First-principles data

According to PBE0-D3(BJ)/SMD//B3LYP-D4, aqueous-phase HF₂⁻ attack cleaving the Si–O linkage of a Si(OH)₃-OB(OH)₂ cluster representing borosilicate glass (3 further explicit waters, etchant at 1 mol/L, an alternative to the lowest path found, associative path) (remark: this method missed its lab check) has a Gibbs free energy of activation ΔG‡ at 25 °C for the greatest climb from the reactants or any previously reached minimum of 36.6 kJ/mol.
At the LC-ωPBE-D3(BJ)/SMD//B3LYP-D4 level, H₃O⁺-assisted cleavage of the B–O bond by HF in water for the B(OH)₂-OB(OH)₂ cluster model of B₂O₃ (3 further explicit waters, etchant at 1 mol/L, its parts already together, associative path) (remark: this method missed its lab check) shows a Gibbs free energy of activation ΔG‡ at 25 °C for the greatest climb from the reactants or any previously reached minimum of 55.3 kJ/mol and a log10 k (Eyring, per bond, k in s⁻¹, 25 °C, 1 M preassociated etchant) of 3.1.
According to r2SCAN-D4/SMD//B3LYP-D4, H₂F₃⁻ attack on cluster-modeled low-k organosilicate (Si(CH₃)(OH)₂-OSiH₃) in water with Si-O bond rupture (3 further explicit waters, etchant at 1 mol/L, associative path) (remark: this method missed its lab check) has a Gibbs free energy of activation ΔG‡ at 25 °C for the greatest climb from the reactants or any previously reached minimum of 51.6 kJ/mol and a log10 of the Eyring rate constant per bond (s⁻¹) at 25 °C and 1 M etchant of 3.8.
At the ωB97M-V/SMD//B3LYP-D4 level, the Si-N cleavage reaction in silicon nitride wet etching by aqueous NH₂O⁻ (model cluster Si(NH₂)₃-NH₂) (3 further explicit waters, etchant at 1 mol/L, associative path) (remark: this method missed its lab check; ωB97M-V's Si-N barriers are far below those from measured etch rates) shows a Gibbs free energy of activation ΔG‡ at 25 °C for the greatest climb from the reactants or any previously reached minimum of 51.8 kJ/mol, a log10 of the Eyring rate constant per bond (s⁻¹) at 25 °C and 1 M etchant of 3.7 and a log_10 of the second-order transition-state theory rate constant per bond in M⁻¹ s⁻¹ (25 °C, dilute limit) of 3.7.